crystal	space group	case	functional	length of lattice vector a [angstrom]	c [angstrom]	average bond length at the dopant site (4 nearest neighbors) [angstrom]	relative change in volume per atom [%]
ZrHfGe2O8	I-4	gallium dopant on a germanium site (site 1 of 2), site fraction 1/4	PBE	4.927	10.62	1.881	0.924